First-principles data

* pristine TiN(100) compared to amorphous Si3N4 bearing NH2 (4.3 nm⁻²) and NH (4.3 nm⁻²), initial uptake of tricarbonyl(trimethylenemethane)ruthenium after the inhibitor ethanol (100 Pa; a full layer wherever it stays), precursor at 10 Pa: transition-state theory on optB88-vdW//r2SCAN+rVV10 (no better than guessing on published processes) (remark: r2SCAN+rVV10 missed its lab check on sticking probabilities; first steps on ideal surfaces, not a film's selectivity; one patch of a glass that a learned potential made; the limits are for a further step that takes 1 s or no time; the slab has a lower form; this approach missed its lab check on selectivity; uptake on Si3N4 is rough; uptake on TiN(100) may be too low) lower end of the estimated range of log10 of the TiN(100) versus Si3N4 uptake-rate ratio at 150 °C -21.7, lower end of the estimated range of log10 of the TiN(100) versus Si3N4 uptake-rate ratio at 250 °C -18.6, lower end of the estimated range of log10 of the TiN(100) versus Si3N4 uptake-rate ratio at 350 °C -17.7, upper end of the estimated range of log10 of the TiN(100)-to-Si3N4 uptake rate ratio at 150 °C -16.8, upper end of the estimated range of log10 of the TiN(100)-to-Si3N4 uptake rate ratio at 250 °C -13.3, upper end of the estimated range of log10 of the TiN(100)-to-Si3N4 uptake rate ratio at 350 °C -10.9